At the PBEsol+U level, NbCrO$_{4}$ (#65) ((001)-layered antiferromagnetic order) (remark: doubtful: it includes the strain energy of another functional's geometry) shows an energy relative to the ferromagnetic start of 2.13 meV per Cr atom.
At the PBE level, Nb$_{3}$CrS$_{6}$ (#182) (treated as non-magnetic) (remark: doubtful: it includes the strain energy of another functional's geometry) shows an energy relative to the ferromagnetic start of 792.0 meV per Cr atom.
At the revPBE level, InCr$_{2}$LiF$_{8}$ (#97) (treated as non-magnetic) (remark: doubtful: it includes the strain energy of another functional's geometry) shows an energy relative to the ferromagnetic start of 2667 meV per Cr atom.
According to PBE, Cr$_{2}$OSe (#115) (treated as non-magnetic) (remark: doubtful: it includes the strain energy of another functional's geometry) has an energy relative to the ferromagnetic start of 822.3 meV per Cr atom.
At the r2SCAN level, TaCrO$_{4}$ (#31) (treated as non-magnetic) (remark: doubtful: it includes the strain energy of another functional's geometry) shows an energy relative to the ferromagnetic start of 1935 meV per Cr atom.
According to r2SCAN+rVV10, LaCrO3 (Pnma) (spins alternating (110) planes) (remark: doubtful: it includes the strain energy of another functional's geometry) has an energy relative to the ferromagnetic start of -95.51 meV per Cr atom.
At the r2SCAN level, Cr$_{2}$Ta$_{3}$HfC$_{6}$ (#5) ((001)-layered antiferromagnetic order) (remark: doubtful: it includes the strain energy of another functional's geometry) shows an energy relative to the ferromagnetic start of 55.12 meV per Cr atom.
According to optB88-vdW, CrYGe$_{3}$ (#194) (treated as non-magnetic) (remark: doubtful: it includes the strain energy of another functional's geometry) has an energy relative to the ferromagnetic start of 174.3 meV per Cr atom.
At the PBEsol level, Cr$_{4}$MgO$_{8}$ (#216) ((001)-layered antiferromagnetic order) (remark: doubtful: it includes the strain energy of another functional's geometry) shows an energy relative to the ferromagnetic start of 41.48 meV per Cr atom.
According to r2SCAN, NbTaCrC$_{3}$ (#38) (treated as non-magnetic) (remark: doubtful: it includes the strain energy of another functional's geometry) has an energy relative to the ferromagnetic start of 842.5 meV per Cr atom.
According to PBE, NiAs-type CrTe (P63/mmc) (no spin) (remark: doubtful) has an energy relative to the ferromagnetic start of 489.7 meV per Cr atom.
At the PBEsol level, TaCrC$_{2}$ (#166) (treated as non-magnetic) shows an energy relative to the ferromagnetic start of 86.81 meV per Cr atom.